Simulation summary

an unsaturated bond on a Ga atom bonded to three N atoms, close to the interface of SiO2 on the polar faces of GaN (0.7 Å into the GaN from interface 1, the Ga face, (0001), of GaN against SiO2, total charge 0, reaction: Ga• + HCl → Ga-Cl + H) was studied in LC-ωPBE (remark: one path at one site in one model; the released atom ends up bonded, not free; an end point may not be fully relaxed; the path dips below its start; not checked against measurements), where its energy of the initial state relative to the neutral dangling bond alone and HCl in the gas equals 0.72 eV.